{"compound": "(100)-oriented LaNiGeN surface", "space_group": "#129", "system": "5.7 Å thick layer", "method": "HSE", "remark": "doubtful: it includes the strain energy of another functional's geometry", "E_surf [J/m²]": 1.37}
{"compound": "(10-11)-oriented CoPt4 surface", "space_group": "#166", "system": "9.4 Å thick layer", "method": "MEAM (force field)", "E_surf [J/m²]": 2.18}
{"compound": "Sr2ZnPBi", "space_group": "P21/m", "system": "(010) surface, 4.5 Å film", "method": "r2SCAN+SOC", "remark": "doubtful: it includes the strain energy of another functional's geometry", "E_surf [J/m²]": 0.69}
{"compound": "(11-20)-oriented Ag3Al surface", "space_group": "#187", "system": "4.3 Å thick layer", "method": "HSE", "remark": "doubtful: it includes the strain energy of another functional's geometry", "E_surf [J/m²]": 1.03}